a-In-Ga-O (cation ratio In:Ga = 1:5), O atom (bonded to 1 In and 3 Ga; 3.60 Å from the defect) at an O vacancy (charge +2; the missing O was bonded to 1 In and 2 Ga; nearest metals Ga at 2.2 Å, Ga at 2.4 Å, Ga at 2.8 Å, Ga at 2.8 Å and In at 2.9 Å) by HSE06 on r²SCAN geometries (remark: such values missed their lab check; a learned potential made the glass) → quadrupole coupling C_Q of ¹⁷O -1.84 MHz
a-Ga-Zn-O (cation ratio Ga:Zn = 5:1), O atom (bonded to 3 Ga; 3.42 Å from the defect) at an O vacancy (charge +2; the missing O was bonded to 3 Ga; nearest metals Ga at 2.0 Å, Ga at 2.2 Å, Ga at 2.2 Å, Ga at 3.1 Å and Ga at 3.6 Å) by DFT-r2SCAN (remark: such values missed their lab check; a learned potential made the glass) → quadrupole coupling C_Q of ¹⁷O 4.83 MHz, field-gradient asymmetry η 0.19